* Tl3Y3TiS8 (space group R-3m): r²SCAN+rVV10 n(Tl 6s) per atom summed over filled states 1.9, normalized first moment of the occupied Tl 6s projected density of states about the VBM -4.55 eV, n(Tl 6p) per atom summed over filled states 0.9, n(Y 4d) per atom summed over filled states 1.8, n(Ti 3d) per atom summed over filled states 2.5, normalized first moment of the occupied Ti 3d projected density of states about the VBM -3.11 eV